DFT results

When Ge4TeSe3 [R3m] is calculated with LDA, the heat of formation is -0.16 eV per atom.